Calculated properties

1. (110)-oriented Ge10 Rh4 Sc5 surface (P4/mbm, tetragonal), slab: large: r²SCAN ΔE_H* (r2SCAN) -0.62 eV
2. (01-3)-oriented C16 Sr1 Ta8 Ti7 surface (P-1, triclinic): r²SCAN work function Φ 3.39 eV
3. Al2 B1 Mn2 (Cmcm, orthorhombic): r²SCAN ρ 4.88 g/cc, crystal binding energy relative to isolated atoms 4.26 eV atom⁻¹, density of states at the Fermi level 0.405 per eV per atom
4. rock-salt dysprosium bismuthide: r²SCAN+rVV10 elastic shear modulus 39 GPa, Young's modulus of elasticity 96 GPa